## CrZn3 in Cmcm
r2SCAN + spin-orbit coupling results
MAE density: 0.083 MJ/m³
magnetocrystalline anisotropy energy: 0.029 meV per magnetic atom

## LiSm2OsO6 in P21/c, 189Os Mössbauer spectrum
r2SCAN results
nuclear quadrupole coupling constant of osmium: 2.60 mm/s
principal EFG component V_zz at the Os site: 3.65 ×10²¹ V/m²

## Ca2MgO3 in P-3m1, Ca vacancy
HSE06 results
E(+2/+1) - E_VBM: 0.57 eV
E_CBM - E(+2/+1): 5.16 eV
E(+1/−1) - E_VBM: 0.58 eV
E_CBM - E(+1/−1): 5.15 eV

## AuCo2Hf5 in I4/mcm, gold-197 Mössbauer spectra
r2SCAN results
Mössbauer quadrupole splitting of gold: 0.38 mm/s
principal EFG component V_zz at the Au site: 3.63 ×10²¹ V/m²
gold electric field gradient (EFG) asymmetry parameter: 0.00

## Mg2RhIrSn4 in Amm2
r2SCAN results
principal EFG component V_zz at the Ir site: -3.80 ×10²¹ V/m²
iridium electric field gradient (EFG) asymmetry parameter: 0.10
magnitude of the Ir quadrupole coupling constant: 75.0 MHz
highest nuclear quadrupole resonance frequency of iridium: 37.5 MHz

## SmTl in P4/mmm
r2SCAN results
principal EFG component V_zz at the Tl site: -28.8 ×10²¹ V/m²
thallium electric field gradient (EFG) asymmetry parameter: 0.00

## H6Na4Ru in R-3c, at 300 K
r2SCAN results
a-axis lattice thermal conductivity: 2.6 W m⁻¹ K⁻¹
κ_ph ∥ b: 2.6 W m⁻¹ K⁻¹
lattice part of the thermal conductivity along c: 3.2 W m⁻¹ K⁻¹

## BaIn2O4 in P21/c, Pm on In's site, site 4e at 0.44 0.25 0.45, in the growth that favours it most
r2SCAN with HSE06 band edges results
remark: further charges may be stable
E_form (E_F at midgap): 0.47 eV

## Ba3Fe2O9Rh in P63mc
r2SCAN + spin-orbit coupling results
MAE density: 0.56 MJ/m³
magnetocrystalline anisotropy energy: 0.23 meV per magnetic atom

## IrPt3Sb4Sr2 in P-4m2
r2SCAN results
principal EFG component V_zz at the Ir site: -1.06 ×10²¹ V/m²
iridium electric field gradient (EFG) asymmetry parameter: 0.00

## F4Fr2Mn in I4/mmm
r2SCAN + spin-orbit coupling results
Mn orbital moment for magnetization along the c axis: 0.002 Bohr magnetons
Mn orbital magnetic moment (spin quantization axis along [110]): 0.002 Bohr magnetons

## EuPdH3 in Pm-3m
r2SCAN+U results
Curie point T_c: 37 K
magnetic ordering temperature in the mean-field approximation: 44 K
paramagnetic Curie temperature θ_p: 44 K
bandwidth of spin-wave excitations: 5.7 meV

## 2D heterostructure MoSeTe/BiClTe
r2SCAN+rVV10 results
interfacial dipole: -0.035 eV

## Ag3AsO4 in R3c
r2SCAN results
one-dimensional r.m.s. amplitude of vibration of silver atoms at 298 K: 0.168 Å
one-dimensional r.m.s. amplitude of vibration of arsenic atoms at 298 K: 0.111 Å
one-dimensional r.m.s. amplitude of vibration of oxygen atoms at 298 K: 0.141 Å

## Ir2Sr3Zn3 in Cmcm, iridium-193 Mössbauer spectra
r2SCAN results
Mössbauer quadrupole splitting of iridium: 1.93 mm/s
principal EFG component V_zz at the Ir site: 11.0 ×10²¹ V/m²
iridium electric field gradient (EFG) asymmetry parameter: 0.95

## As2Zr in Pnma
HSE06 + spin-orbit coupling results
intrinsic Seebeck coefficient along the c axis at 900 K: -10 μV/K

## AgBaFTe in P4/nmm, vanadium atom occupying a silver lattice site
r2SCAN+rVV10 with HSE06 band edges results
E(+2/+1) - E_VBM: 0.32 eV

## C18H32N8O6PtS4 in P-1
r2SCAN+rVV10 shifted to the HSE06 gap results
RI at 589 nm: 2.07
α_dir(589 nm): 32 per μm

## CoGaIrZr in F-43m
r2SCAN + spin-orbit coupling results
Co orbital moment for magnetization along the c axis: 0.036 Bohr magnetons
Ir orbital moment for magnetization along the c axis: 0.026 Bohr magnetons
Co orbital moment for magnetization along the a axis: 0.037 Bohr magnetons
Ir orbital moment for magnetization along the a axis: 0.012 Bohr magnetons

## amorphous SiO2/largely crystalline HfO2 with a layer of Be oxide
r2SCAN with HSE06's opening results
remark: a learned potential made the glass
calculated slab energy gap (E_c − E_v): 4.925 eV

## GaAl2N3 in Cc, C on N's site, site 4a at 0.37 0.41 0.12
HSE06 results
E(+3/+1) - E_VBM: 0.23 eV

## Ti4Co5Ga in P4/mmm
r2SCAN + spin-orbit coupling results
MAE density: 0.0026 MJ/m³
magnetocrystalline anisotropy energy: 0.0004 meV per magnetic atom

## BaMnSe3Zn in Cmcm
r2SCAN+rVV10 results
antiferromagnetic-to-paramagnetic transition temperature: 34 K

## V3Co7 in C2/m
r2SCAN + spin-orbit coupling results
MAE density: 0.014 MJ/m³
magnetocrystalline anisotropy energy: 0.0010 meV per magnetic atom

## Al2S3 in Cmc21
r2SCAN+rVV10 and r2SCAN results
m* (hole polaron): 2.3 mₑ

## BaSr3Au4 in Im-3m
r2SCAN results
principal EFG component V_zz at the Au site: 9.06 ×10²¹ V/m²

## CrLi2Se4Ti in P2/m
r2SCAN results
average atomic basin volume of lithium from Bader analysis: 3.8 Å^3
average atomic basin volume of chromium from Bader analysis: 10.9 Å^3
average atomic basin volume of titanium from Bader analysis: 10.4 Å^3
average atomic basin volume of selenium from Bader analysis: 30.6 Å^3

## Mg2PtZn6 in C2/m
r2SCAN results
principal EFG component V_zz at the Pt site: -17.9 ×10²¹ V/m²
platinum electric field gradient (EFG) asymmetry parameter: 0.66

## Al2AuLa2 in C2/m
r2SCAN results
principal EFG component V_zz at the Au site: 14.5 ×10²¹ V/m²
gold electric field gradient (EFG) asymmetry parameter: 0.42
magnitude of the Au quadrupole coupling constant: 192 MHz
highest nuclear quadrupole resonance frequency of gold: 98.6 MHz

## ordered CuGa0.5Al0.5S2 in I-42m
r2SCAN results
remark: signs depend on the cell's orientation
bare electronic contribution to r41: -0.09 pm/V
bare electronic contribution to r63: -0.10 pm/V

## MgS in R3m, n-type carriers
HSE06 + spin-orbit coupling results
Seebeck coefficient α for a doping density of 1e+18/cm³ at 300 K: -325 μV/K
Seebeck coefficient α for a doping density of 1e+19/cm³ at 300 K: -144 μV/K

## B2Ba3N4 in P212121
r2SCAN results
one-dimensional r.m.s. amplitude of vibration of barium atoms at 0 K: 0.040 Å
one-dimensional r.m.s. amplitude of vibration of boron atoms at 0 K: 0.061 Å
one-dimensional r.m.s. amplitude of vibration of nitrogen atoms at 0 K: 0.071 Å